Calculated properties

compound; system; method; remark; result
an isolated pair of neutral In and Au atoms; lowest electronic state found, relative to the separate atoms; scalar-relativistic MP2; not checked against measurements; "interaction energy (1.5 Å apart) 35.22 eV; interaction energy (1.6 Å apart) 21.38 eV; interaction energy (1.8 Å apart) 6.413 eV; interaction energy (2 Å apart) 0.120 eV; interaction energy (2.2 Å apart) -2.370 eV; interaction energy (2.4 Å apart) -3.191 eV"
isolated Cd⁰–Re⁰ atom pair; lowest-energy state found, with respect to the isolated atoms; scalar-relativistic MP2; "not checked against measurements; lacks spin-orbit coupling, which matters here"; "interaction energy (1.8 Å apart) 11.60 eV; interaction energy (2 Å apart) 5.383 eV; interaction energy (2.2 Å apart) 2.502 eV; interaction energy (2.6 Å apart) 0.523 eV; interaction energy (2.8 Å apart) 0.109 eV"
isolated Ga⁰–Zr⁰ atom pair; lowest-energy state found, with respect to the isolated atoms; scalar-relativistic r²SCAN; "not checked against measurements; r2SCAN's free Zr atom has a configuration that isn't the lowest in CCSD(T)"; "interaction energy (1 Å apart) 139.9 eV; interaction energy (1.1 Å apart) 91.22 eV; interaction energy (1.2 Å apart) 59.70 eV; interaction energy (1.3 Å apart) 39.15 eV; interaction energy (1.4 Å apart) 25.72 eV; interaction energy (1.5 Å apart) 16.89 eV"
isolated Li⁰–Kr⁰ atom pair; lowest-energy state found, with respect to the isolated atoms; scalar-relativistic r²SCAN; not checked against measurements; "interaction energy (0.1 Å apart) 7567.5 eV; interaction energy (0.125 Å apart) 5254.8 eV; interaction energy (0.15 Å apart) 3807.0 eV; interaction energy (0.2 Å apart) 2182.9 eV; interaction energy (0.25 Å apart) 1378.3 eV; interaction energy (0.3 Å apart) 940.7 eV"
isolated Xe⁰–La⁰ atom pair; lowest-energy state found, with respect to the isolated atoms; scalar-relativistic Hartree-Fock; not checked against measurements; interaction energy (3.75 Å apart) 0.171 eV
an isolated pair of neutral H and Rh atoms; lowest electronic state found, relative to the separate atoms; scalar-relativistic ωB97M-V; not checked against measurements; "interaction energy (0.05 Å apart) 8504.1 eV; interaction energy (0.07 Å apart) 5315.7 eV; interaction energy (0.1 Å apart) 3100.2 eV; interaction energy (0.125 Å apart) 2143.9 eV; interaction energy (0.15 Å apart) 1554.3 eV; interaction energy (0.2 Å apart) 910.2 eV"
isolated Se⁰–Ta⁰ atom pair; lowest-energy state found, with respect to the isolated atoms; scalar-relativistic Hartree-Fock; not checked against measurements; "interaction energy (0.8 Å apart) 502.9 eV; interaction energy (0.9 Å apart) 311.4 eV"
an isolated pair of neutral Cl and Mn atoms; lowest electronic state found, relative to the separate atoms; scalar-relativistic MP2; not checked against measurements; "interaction energy (0.2 Å apart) 8144.3 eV; interaction energy (0.25 Å apart) 5159.9 eV; interaction energy (0.3 Å apart) 3376.8 eV; interaction energy (0.35 Å apart) 2297.5 eV; interaction energy (0.4 Å apart) 1606.9 eV; interaction energy (0.45 Å apart) 1151.8 eV"
isolated K⁰–Fe⁰ atom pair; lowest-energy state found, with respect to the isolated atoms; scalar-relativistic ωB97M-V; not checked against measurements; "interaction energy (0.2 Å apart) 9370.0 eV; interaction energy (0.25 Å apart) 5848.7 eV; interaction energy (0.3 Å apart) 3798.1 eV; interaction energy (0.35 Å apart) 2543.8 eV; interaction energy (0.4 Å apart) 1768.7 eV; interaction energy (0.45 Å apart) 1277.3 eV"
isolated Cu⁰–Os⁰ atom pair; lowest-energy state found, with respect to the isolated atoms; scalar-relativistic ωB97M-V; not checked against measurements; "interaction energy (0.8 Å apart) 427.3 eV; interaction energy (0.9 Å apart) 251.8 eV"
an isolated pair of neutral Ne and Nb atoms; lowest electronic state found, relative to the separate atoms; scalar-relativistic MP2; not checked against measurements; "interaction energy (2.2 Å apart) 0.353 eV; interaction energy (2.4 Å apart) 0.175 eV; interaction energy (2.6 Å apart) 0.100 eV"
isolated Ga⁰–Ir⁰ atom pair; lowest-energy state found, with respect to the isolated atoms; scalar-relativistic PBE0; "not checked against measurements; lacks spin-orbit coupling, which matters here"; "interaction energy (1.6 Å apart) 8.364 eV; interaction energy (1.8 Å apart) 0.655 eV; interaction energy (2 Å apart) -2.193 eV; interaction energy (2.2 Å apart) -2.986 eV"
isolated Br⁰–Ba⁰ atom pair; lowest-energy state found, with respect to the isolated atoms; scalar-relativistic PBE0; not checked against measurements; "interaction energy (2.2 Å apart) -1.109 eV; interaction energy (2.4 Å apart) -3.158 eV"
isolated N⁰–Hg⁰ atom pair; lowest-energy state found, with respect to the isolated atoms; scalar-relativistic CCSD(T); not checked against measurements; "interaction energy (0.2 Å apart) 8790.5 eV; interaction energy (0.25 Å apart) 5452.7 eV; interaction energy (0.3 Å apart) 3555.4 eV; interaction energy (0.35 Å apart) 2391.3 eV; interaction energy (0.4 Å apart) 1668.8 eV; interaction energy (0.45 Å apart) 1202.3 eV"
isolated As⁰–Hg⁰ atom pair; lowest-energy state found, with respect to the isolated atoms; scalar-relativistic MP2; not checked against measurements; "interaction energy (1.1 Å apart) 139.9 eV; interaction energy (1.2 Å apart) 88.56 eV; interaction energy (1.3 Å apart) 56.63 eV; interaction energy (1.4 Å apart) 36.46 eV; interaction energy (1.5 Å apart) 23.53 eV; interaction energy (1.6 Å apart) 15.18 eV"
isolated Ne⁰–Pb⁰ atom pair; lowest-energy state found, with respect to the isolated atoms; scalar-relativistic ωB97M-V; not checked against measurements; "interaction energy (0.6 Å apart) 711.5 eV; interaction energy (0.7 Å apart) 420.5 eV; interaction energy (0.8 Å apart) 261.2 eV"
isolated Ag⁰–Sb⁰ atom pair; lowest-energy state found, with respect to the isolated atoms; scalar-relativistic CCSD(T); not checked against measurements; "interaction energy (0.7 Å apart) 1111.2 eV; interaction energy (0.8 Å apart) 670.4 eV; interaction energy (0.9 Å apart) 422.6 eV; interaction energy (1 Å apart) 273.8 eV; interaction energy (1.1 Å apart) 178.3 eV; interaction energy (1.2 Å apart) 114.5 eV"
isolated neutral Zn–Zn diatomic system; lowest-energy state found, with respect to the isolated atoms; scalar-relativistic MP2; not checked against measurements; "interaction energy (0.7 Å apart) 457.0 eV; interaction energy (0.8 Å apart) 273.0 eV; interaction energy (1 Å apart) 102.3 eV; interaction energy (1.1 Å apart) 62.76 eV; interaction energy (1.2 Å apart) 39.51 eV; interaction energy (1.3 Å apart) 25.56 eV"
isolated As⁰–Ag⁰ atom pair; lowest-energy state found, with respect to the isolated atoms; scalar-relativistic MP2; not checked against measurements; "interaction energy (1.4 Å apart) 25.38 eV; interaction energy (1.5 Å apart) 15.39 eV; interaction energy (1.6 Å apart) 9.005 eV; interaction energy (1.8 Å apart) 2.289 eV; interaction energy (2 Å apart) -0.377 eV; interaction energy (2.2 Å apart) -1.298 eV"
isolated Mo⁰–Ir⁰ atom pair; lowest-energy state found, with respect to the isolated atoms; scalar-relativistic r²SCAN; not checked against measurements; "interaction energy (0.35 Å apart) 10791.0 eV; interaction energy (0.4 Å apart) 7405.3 eV; interaction energy (0.45 Å apart) 5160.4 eV; interaction energy (0.5 Å apart) 3647.9 eV; interaction energy (0.6 Å apart) 1963.5 eV; interaction energy (0.7 Å apart) 1130.6 eV"
an isolated pair of neutral Ca and Bi atoms; lowest electronic state found, relative to the separate atoms; scalar-relativistic PBE0; "not checked against measurements; lacks spin-orbit coupling, which matters here"; "interaction energy (1.1 Å apart) 138.2 eV; interaction energy (1.2 Å apart) 95.39 eV; interaction energy (1.3 Å apart) 66.29 eV; interaction energy (1.4 Å apart) 45.78 eV; interaction energy (1.5 Å apart) 31.58 eV; interaction energy (1.6 Å apart) 21.83 eV"
isolated He⁰–Na⁰ atom pair; lowest-energy state found, with respect to the isolated atoms; scalar-relativistic LDA; not checked against measurements; "interaction energy (2 Å apart) 0.254 eV; interaction energy (2.2 Å apart) 0.168 eV; interaction energy (2.4 Å apart) 0.115 eV; interaction energy (2.6 Å apart) 0.078 eV; interaction energy (2.8 Å apart) 0.051 eV; interaction energy (3 Å apart) 0.032 eV"
isolated N⁰–S⁰ atom pair; lowest-energy state found, with respect to the isolated atoms; scalar-relativistic Hartree-Fock; not checked against measurements; "interaction energy (0.35 Å apart) 791.1 eV; interaction energy (0.4 Å apart) 562.5 eV; interaction energy (0.45 Å apart) 412.9 eV; interaction energy (0.5 Å apart) 312.4 eV; interaction energy (0.6 Å apart) 192.8 eV; interaction energy (0.7 Å apart) 121.0 eV"
isolated F⁰–Sc⁰ atom pair; lowest-energy state found, with respect to the isolated atoms; scalar-relativistic CCSD(T); not checked against measurements; interaction energy (1.5 Å apart) -4.228 eV